Calculated properties

## the gas-phase ion-pair formation e⁻ + TaCl3Br → TaCl2Br⁺ + Cl⁻ + e⁻
r2SCAN-D4//ωB97X-D3(BJ) results
remark: not checked against measurements
0 K thermochemical threshold energy: 8.27 eV

## the gas-phase dissociative electron attachment e⁻ + Ti(NMe2)4 → Ti(NMe2)3 + NMe2⁻
ωB97M-V//ωB97X-D3(BJ) results
remark: not checked against measurements
0 K thermochemical threshold energy: 2.79 eV

## I-loss channel forming VI₃⁻ in DEA to gaseous VI₄
r2SCAN-D4//ωB97X-D3(BJ) results
remark: not checked against measurements
0 K thermochemical threshold energy: -0.97 eV

## the gas-phase ion-pair formation e⁻ + Ir(OAc)2 → Ir(OAc)⁺ + OAc⁻ + e⁻
PBE0-D3(BJ)//ωB97X-D3(BJ) results
remark: not checked against measurements
0 K thermochemical threshold energy: 9.52 eV

## SO(OH)⁺ + OH + 2e⁻ channel in electron ionization of gas-phase SO(OH)₂, parent molecule: sulfurous acid
r2SCAN-D4//ωB97X-D3(BJ) results
remark: not checked against measurements
0 K thermochemical threshold energy: 11.89 eV

## the gas-phase dissociative electron attachment e⁻ + HfCl3(OPh) → HfCl3 + OPh⁻
B2GP-PLYP-D3(BJ)//ωB97X-D3(BJ) results
remark: not checked against measurements
0 K thermochemical threshold energy: 2.49 eV

## electron-induced loss of a singly charged chlorine cation from gas-phase MoCl₅(NH₂) leaving neutral MoCl₄(NH₂) and 2 free electrons
PBE0-D3(BJ)//ωB97X-D3(BJ) results
remark: not checked against measurements
0 K thermochemical threshold energy: 14.10 eV

## the gas-phase dissociative electron attachment e⁻ + BMe2(SiCl3) → BMe2 + SiCl3⁻
CCSD(T)//ωB97X-D3(BJ) results
remark: not checked against measurements
0 K thermochemical threshold energy: 0.96 eV

## the gas-phase dissociative electron attachment e⁻ + GaHFCl → GaFCl⁻ + H
PBE0-D3(BJ)//ωB97X-D3(BJ) results
remark: not checked against measurements
0 K thermochemical threshold energy: 0.28 eV

## gas-phase dissociative electron attachment e⁻ + GaHMeCl → GaMeCl⁻ + H
CCSD(T)//ωB97X-D3(BJ) results
remark: not checked against measurements
0 K thermochemical threshold energy: 1.43 eV

## Os(OH)₃⁺ + OH + 2e⁻ channel in electron ionization of gas-phase Os(OH)₄
ωB97M-V//ωB97X-D3(BJ) results
remark: not checked against measurements; a ground state's spin is unsure
0 K thermochemical threshold energy: 10.97 eV

## gas-phase dissociative ionization e⁻ + MeCH=NH → CH2CHNH⁺ (rearranged) + H + 2 e⁻, parent molecule: ethanimine
ωB97M-V//ωB97X-D3(BJ) results
0 K thermochemical threshold energy: 11.98 eV

## the gas-phase dissociative ionization e⁻ + HfCl3(NEt2) → HfCl2(NEt2)⁺ (rearranged) + Cl + 2 e⁻
r2SCAN-D4//ωB97X-D3(BJ) results
remark: not checked against measurements
0 K thermochemical threshold energy: 11.63 eV

## gas-phase dissociative electron attachment e⁻ + SnMe3(NH2) → SnMe2(NH2)⁻ + CH3
CCSD(T)//ωB97X-D3(BJ) results
remark: not checked against measurements
0 K thermochemical threshold energy: 1.20 eV

## electron-attachment-induced cleavage of vapor-phase N₂H into neutral N₂ and the atomic hydrogen anion, parent molecule: diazenyl radical
ωB97M-V//ωB97X-D3(BJ) results
remark: not checked against measurements; the neutral has a lower form
0 K thermochemical threshold energy: -1.05 eV

## gas-phase dissociative electron attachment e⁻ + Mg(OH)(OEt) → Mg(OEt) + OH⁻
r2SCAN-D4//ωB97X-D3(BJ) results
remark: not checked against measurements
0 K thermochemical threshold energy: 2.82 eV